* orthorhombic BN (boron nitride) (space group Fmm2, orthorhombic), two-dimensional (2D) nanosheet, layer number N = 1: GGA-PBE VBM depth below vacuum 5.8 eV
* norsethite BaMgC2O6 (space group R-3m, rhombohedral), (11-20) surface plane, film 10.1 angstroms in thickness: PBE0@PBE EA 1.6 eV
* YScTaNbO8 (space group P2): GW (G0W0 from PBE) calculated E_g 5.5 eV
* tetragonal ScNbO4 (scandium orthoniobate) (space group I41/a, tetragonal): MACE-MPA-0 (machine-learned potential) E_form -3.1 eV atom⁻¹
* ScYAlN3 (space group P3m1), Pb substituting for Y, 1 in 4: GGA-PBEsol (remark: doubtful: the moment doesn't fit the electron count, so bands are partly filled on this k-mesh) calculated widest gap in the density of states around E_F 0.283 eV, calculated highest occupied to lowest unoccupied eigenvalue gap 0.000 eV
* orthorhombic FeNiB2 (space group Pmn21, orthorhombic): BLYP (remark: doubtful) density of states N(E) averaged over approximately E_F ± 0.2 eV 0.260 states/eV per atom
* InBi, (100) film, about 10 Å thick, with Sb for the outermost Bi: r2SCAN meta-GGA WF 4.2 eV
* TiSe (titanium(II) selenide), (001) surface slab, slab thickness of about 9 Å: r2SCAN meta-GGA density of states N(E) averaged over approximately E_F ± 0.2 eV 1.015 states/eV per atom
* L12 Fe3Pd, (111) surface plane, film 6.4 angstroms in thickness: GGA-PBEsol average nearest-neighbour interatomic distance 2.546 Å, z_max − z_min of the slab's atomic positions 4.320 Å, shortest interatomic contact 2.529 Å
* monoclinic GeSiO4 (space group P21, monoclinic): GGA-PBEsol lattice parameter along the a axis 5.000 Å, unit-cell edge length b 5.038 Å, unit cell dimension c 7.036 Å, D_calc 3.087 g/cc, average nearest-neighbour interatomic distance 1.665 Å, conventional unit-cell parameter β 90.21 degrees
* stishovite (SiO2) (space group P42/mnm), (101) surface, 4.5 Å film: non-SCC DFTB (tight binding) surface energy per unit area 0.6 J/m² [observed: SiO2 (amorphous): mean surface energy = 0.26 J/m² (siloxane (Si-O-Si) surface)]
* C40 TaSi2 (space group P6422), (0001) surface, 6.6 Å film: GGA-PBE WF 4.2 eV [observed: TaSi2 (P6222): work function = 4.71 eV (298 K)]
* wurtzite magnesium telluride (space group P63mc, hexagonal), (11-20) surface plane, film 6.8 angstroms in thickness: PET-MAD-S 1.6 (machine-learned potential) surface energy per unit area 0.4 J/m²
* trigonal SnSi2 (space group P3m1, trigonal), (11-20) surface plane, 6.2 Å film with H-terminated surfaces: HSE06@PBE calculated E_g 2.1 eV
* TaRu2Al (space group P4/mmm), (110) surface, 6.5 Å film: r2SCAN meta-GGA WF 4.7 eV
* calcite-type ScBO3 (space group R-3c), Be substituting for B, 1 in 6: GGA-PBE lattice parameter along the a axis 4.831 Å, unit cell dimension c 15.44 Å, mean dopant–neighbour distance over the 3 closest atoms 1.541 Å, volumetric strain based on volume per atom 0.995 %
* orthorhombic FeB (iron monoboride) (space group Cmcm, orthorhombic), (001) surface plane, film 8.9 angstroms in thickness: GGA-PBE density of states N(E) averaged over approximately E_F ± 0.2 eV 0.776 states/eV per atom, spin polarisation near the Fermi level -54.17 %, largest local spin magnetic moment μ_spin 1.699 μB
* hexagonal TaWCo6 (space group P-6m2, hexagonal), +0.75% biaxial strain in the (0001) plane: LAK density of states N(E) averaged over approximately E_F ± 0.4 eV 0.745 states/eV per atom
* Si2N2O (space group Cmc21), (110) surface, 9.4 Å film: r2SCAN meta-GGA EA 2.7 eV
* monoclinic TiTaGe2Si2 (space group C2, monoclinic): vdW-DF (remark: doubtful: it includes the strain energy of another functional's geometry) E_form -0.1 eV atom⁻¹
* orthorhombic ZrRuSi2 (space group Pmc21, orthorhombic): GGA-PBE density of states N(E) averaged over approximately E_F ± 0.2 eV 0.467 states/eV per atom
* monoclinic Cd4ZnSe5 (space group Cm, monoclinic): Stillinger-Weber (force field) V/N 27 Å^3/atom
* cubic boron antimonide, (110) surface plane, film 7.4 angstroms in thickness: GGA-PBEsol (remark: doubtful: the gap is so narrow that the bands may be crossed or inverted) calculated smallest direct gap 0.939 eV
* K2PtH4 (space group I4/mmm): HSE06@PBE calculated widest gap in the density of states around E_F 3.806 eV, calculated highest occupied to lowest unoccupied eigenvalue gap 3.806 eV
* monoclinic WMoSe4 (space group C2/m, monoclinic), neutral W_Se (site 4 of 4), 24-atom supercell, referenced to the pure elements: DFT-LDA (remark: doubtful: it includes the strain energy of another functional's geometry) E_f 6.0 eV
* rhombohedral Hf2Zr3Al (space group R32, rhombohedral): GGA-PBE density of states N(E) averaged over approximately E_F ± 0.4 eV 0.915 states/eV per atom
* Mo3TeSe5, two-dimensional (2D) nanosheet: GGA-PBEsol (remark: doubtful) VBM depth below vacuum 5.4 eV
* TaNb2C3 (space group I4/mmm): PET-OMat-S (machine-learned potential) V/N 11 Å^3/atom
* Li2TaNbO6 (space group R3), neutral Li vacancy (site 1 of 2), 40-atom cell, from the pure elements: PET-OMat-S (machine-learned potential) E_f 4.1 eV
* tetragonal TiPdZn2 (space group P4/mmm, tetragonal): GGA-PBE density of states N(E) averaged over approximately E_F ± 0.2 eV 0.804 states/eV per atom, mean carrier speed at the Fermi energy 3.410 10⁵ m/s
* WTiO4 (space group Pmn21), (100) surface, 7.1 Å film: r2SCAN meta-GGA WF 3.6 eV
* orthorhombic GaAl2As3 (space group Imm2, orthorhombic), (100) surface plane, film 12.1 angstroms in thickness: r2SCAN meta-GGA calculated E_g 1.3 eV